vitreous LaAlO3, reaction La-O + H2 → La-H + H-O of one molecule with one La-O bond, at one 2.68 Å bond picked as typical, with the attacked La bonded to 6 O, and the leaving O to 1 Al and 3 La at angles of 92°, 100° and 141° to the bond by r2SCAN on r2SCAN+rVV10 geometries (remark: barely checked against measurements; a learned potential made the glass; other bonds change too; probably about 0.2 eV too low, to judge by coupled cluster on molecules; the search is unsure in glasses with a metal; the attacked bond doesn't fully break) → energy of the activated complex relative to the free gas and the bare glass 2.10 eV, activation barrier ΔE‡ referenced to the molecule's most stable precursor state at the bond 1.10 eV
amorphous indium gallium zinc oxide with an atomic ratio of In:Ga:Zn = 2:3:1, O atom (neighbours Zn at 1.93 Å (which has 4 O), In at 2.08 Å (4 O), In at 2.10 Å (5 O); 2.38 Å from the defect) at an O vacancy holding two H (charge 0; as two H on metals; the missing O was bonded to 2 In and 1 Ga; nearest metals Ga at 1.8 Å, In at 2.1 Å, In at 2.5 Å, Ga at 3.0 Å and Zn at 3.0 Å) by HSE06 ΔSCF on r2SCAN geometries (remark: not checked against measurements; a learned potential made the glass) → ΔBE(O 1s) relative to the O mean in the defect-free film 0.00 eV